DFT results

At the HSE06 level, Be on Ga's site in zinc-blende GaAs (F-43m) shows a distance from the Be atom to its nearest neighbour, As (charge -1) of 2.29 Å and a displacement of the Be atom from the lattice site (charge -1) of 0.05 Å.